DFT results

Task: estimate the LDA result for zincblende CoN (uniaxially strained by -2.4% along [111]).
Answer: near-Fermi-level density of states (DOS, window half-width ≈ 0.2 eV) 0.688 states/eV per atom, Fermi velocity averaged over the Fermi surface 5.096 10⁵ m/s, strain energy Es 3.277 meV per atom and axial stress under uniaxial loading (tensile positive) -4.746 GPa

Q: What does optB86b-vdW give for K4CdAsP (R3m)?
A: The enthalpy of formation is -0.41 eV atom⁻¹.

Q: What does PBEsol give for Al1 N4 Sc2 Y1 (R3m, rhombohedral) (remark: doubtful: it includes the strain energy of another functional's geometry)?
A: The enthalpy of formation is -1.80 eV atom⁻¹.

Task: estimate the HSE06@PBE result for Al1 B3 N3 P1 (Imm2, orthorhombic) (1.5 GPa).
Answer: calculated Eg 1.78 eV

Task: estimate the PBEsol result for Co3 Mo3 Ta2 (Amm2, orthorhombic) (6 GPa).
Answer: near-Fermi-level density of states (DOS, window half-width ≈ 0.2 eV) 1.198 states/eV per atom

Q: What does LAK give for C1 P1 Ti1 W1 (P-6m2, hexagonal) (uniaxially strained by +0.5% along [0001])?
A: The near-Fermi-level density of states (DOS, window half-width ≈ 0.2 eV) is 0.388 states/eV per atom.

Q: What does r²SCAN give for O8 Sn1 Ti3 (C2/m, monoclinic) ((001) in-plane biaxial strain of +2.4%)?
A: The calculated minimum vertical band gap is 2.128 eV.

Q: What does optB88-vdW give for H2 N1 Na1 (P4₂/ncm, tetragonal)?
A: The calculated minimum vertical band gap is 2.448 eV.

Task: estimate the PET-OMat-S (machine-learned potential) result for VNi3Si8 (Cmmm).
Answer: Voigt–Reuss–Hill shear modulus 36.77 GPa and Young's modulus (Voigt–Reuss–Hill average) 101.1 GPa

Q: What does AM05 give for Pd2 Pt4 Si3 (Amm2, orthorhombic) ([010], [100] shear strain component = +3.38%)?
A: The near-Fermi-level density of states (DOS, window half-width ≈ 0.2 eV) is 0.230 states/eV per atom.

Task: estimate the HSE06@PBE result for Zr3GeO8 (I-42m) (+1.6% biaxial strain in the (001) plane).
Answer: calculated minimum vertical band gap 5.942 eV

Q: What does PBEsol give for ordered CdS₀.₅Se₀.₅ (P3m1, trigonal) ((0001) in-plane biaxial strain of +1.5%)?
A: The unit-cell parameter a is 4.278 Å, the lattice constant c is 6.792 Å, the density is 5.179 g/cm^3, the average nearest-neighbor distance is 2.567 Å, the shortest bond length from Cd to its first coordination sphere is 2.536 Å and the distance from cadmium to the furthest atom in its first coordination sphere is 2.651 Å.